DFT results

* solution-phase oxidation by HO₂⁻ of the Si–Ge linkage in Si(OH)₃–Ge(SiH₃)₃ (a cluster mimicking SiGe, with water as solvent), 3 further explicit waters, etchant at 1 mol/L, multistep oxidation: ωB97M-V/C-PCM//B3LYP-D4 (remark: this method missed its lab check) ΔG(separated reactants → product complex) at 25 °C -450.5 kJ mol⁻¹
* a Ge vacancy near the interface of SiO2 on Si0.75Ge0.25(110) strained to Si, 4.6 Å into the Si0.75Ge0.25 from interface 2, at a site bonded to 4 Si: TASK (remark: one site in one model; a metastable level in HSE06; the defect moves or rebonds away from this site; a nearby site is lower; a lower state of another sort isn't counted; the same calculation in HSE06 missed its lab check) trap energy ET − EV for the +1/0 transition, with respect to the Si₀.₇₅Ge₀.₂₅ valence band 0.23 eV
* one Nb atom on free-standing single-layer 1H-MoS₂ with 3 vacant S columns around one ring: HSE06+rVV10 on r²SCAN+rVV10 geometries (remark: the same calculation in r2SCAN+rVV10 missed its lab check) E_bind at the most favourable binding site, free-atom reference, positive when bound 7.10 eV, ΔETS for atom permeation, referenced to the gas-phase atom -4.77 eV, ΔE_min (ref. adatom on pristine sheet) -4.42 eV, relative energy of the pass-through transition state (zero: adatom on pristine sheet) -2.09 eV
* amorphous In-Ga oxide (In:Ga = 1:1), Ga atom (bonded to 4 O at 1.83 to 1.89 Å) (the lower in coupling of 2 such), defect-free, quenched sample 8: LAK on r²SCAN geometries (remark: such values missed their lab check; a learned potential made the glass; the sign means little, as η is near 1) ⁷¹Ga quadrupolar coupling constant C_Q -16.1 MHz
* AlI₃ on Al/Sc-terminated Al₃Sc(111) with 5.2 preadsorbed I atoms/nm², 1.16 nm² cell: rev-vdW-DF2 (remark: an adsorbed state may be short-lived) minimum Al-Al bond length between adsorbate and surface 2.77 Å, nearest-neighbour Al_ads–Sc_surf distance 3.36 Å, nearest-neighbour I_ads–Al_surf distance 2.78 Å, nearest-neighbour I_ads–Sc_surf distance 3.08 Å, length of the longest Al-I bond within the adsorbed species 2.78 Å
* Tl-doped Si₃Ge (P-4m2, 1.5×10²¹ cm⁻³, 4.17% of Si sites substituted), ordered alloy, periodic array of neutral dopants, site beside 2 Si and 2 Ge, at the undoped r2SCAN lattice, site symmetry mm2, no spin-orbit coupling: TASK on r²SCAN geometries (remark: not checked against measurements; another form is close in energy, and other methods may prefer it; the band is ill-defined at some k-points) retained spectral weight (unfolded band, Fermi surface) 64 %, Tl band character at EF 12 %, fraction of the band on the replaced host atom prior to doping, at the Fermi surface 2.8 %
* monoclinic HfO₂ (P2₁/c), lutetium incorporated on the hafnium sublattice adjacent to lutetium incorporated on the hafnium sublattice, net spin 1 μB at charge -1 and 0 μB at charge -2, in a metastable form at charge -2: DFT-HSE06 (remark: one charge is never the lowest (negative U); the pair isn't bound at some charges; such energies were too low in their lab check) photon energy of vertical emission on electron capture at charge -1, if radiative 3.52 eV
* polar Pca2_1 ZrO₂(001) slab between the Ti faces of two TiN(111) electrodes shorted together, 8 cation planes thick, rock-salt TiN strained to fit the film, abrupt single-domain model, polarization counted from cubic fluorite, with 1/2 O removed for each outermost cation at its top interface, polarized toward the top interface, planes counted from the interface that the polarization points away from: r²SCAN+rVV10 (remark: not checked against measurements) out-of-plane polar offset Δz(cation–anion) at cation plane 2 0.23 Å, out-of-plane polar offset Δz(cation–anion) at cation plane 3 0.25 Å, out-of-plane polar offset Δz(cation–anion) at cation plane 4 0.25 Å, out-of-plane polar offset Δz(cation–anion) at cation plane 5 0.25 Å, out-of-plane polar offset Δz(cation–anion) at cation plane 6 0.25 Å, out-of-plane polar offset Δz(cation–anion) at cation plane 7 0.21 Å